{"formula": "Hf3 O8 Zr1", "sg": "P2/m, No. 10", "case": "F on the O site (site 3 of 4), 1/16 substitution", "xc": "PBE", "total magnetization of the cell [Bohr magnetons]": 1, "largest local spin magnetic moment μ_spin [Bohr magnetons]": 0.186}
{"formula": "Ba3 O10 Pb1 S2", "sg": "Cm, No. 8", "xc": "SevenNet-l3i5 (machine-learned potential)", "V/N [Å3/atom]": 18.2}
{"formula": "BaScGa8", "sg": "C2/m", "xc": "PBEsol", "min. internuclear distance [Å]": 2.500}
{"formula": "palladium(001) surface", "sg": "Fm-3m, No. 225", "case": "17.7 Å thick layer", "xc": "PBE", "vacuum work function [eV]": 5.09, "experiment": "Pd (Fm-3m): work function 5.12 eV (given as chemical potential of solid metal)"}
{"formula": "Al5 Ga1 N6", "sg": "Cm, No. 8", "case": "neutral antisite Ga on the Al sublattice (site 3 of 5), relative to the pure elements, supercell of 36 atoms", "xc": "PBE", "energy of formation [eV]": 1.91}
{"formula": "beta-trisilicon tetranitride(0001) surface", "case": "7.3 Å thick layer", "xc": "PBEsol", "electron affinity (EA) [eV]": 4.05, "experiment": "Si3N4 (amorphous): electron affinity 2.1 eV"}
{"formula": "MnP-type platinum monogermanide(001) surface", "sg": "Pnma, No. 62", "case": "6.0 Å thick layer", "xc": "LDA", "mean nearest-neighbor separation [Å]": 2.480, "z_max − z_min of the slab's atomic positions [Å]": 5.116, "min. internuclear distance [Å]": 2.454}
{"formula": "HfSSe", "sg": "P2/m", "case": "Nb substituting for Hf (next to 4 S and 2 Se), under -3% of biaxial strain in the (100) plane ({0001} on the underlying hexagonal axes), 1 in 8", "xc": "PBE+D3(BJ)", "remark": "doubtful", "total magnetization of the cell [Bohr magnetons]": 0.327, "largest local spin magnetic moment μ_spin [Bohr magnetons]": 0.113}